Computed values

We ran DD-PBE0 on HSE06 geometries on N on O's site next to Ti on Hf's site in monoclinic HfO2 (space group P21/c) (charge +2, spin 1/2, on the O site with 3 Hf at a mean 2.08 Å, about C1 symmetry, nucleus: Hf with 7 O at 2.06 to 2.26 Å, 3.1 Å from the atom with the most spin) (remark: hardly checked against measurements for such a metal; the isotropic part lacks core polarization) and found that its isotropic component of the ¹⁷⁷Hf hyperfine tensor is 19.2 MHz and its ¹⁷⁷Hf anisotropic hyperfine parameter b (A∥ = a + 2b) is 1.75 MHz.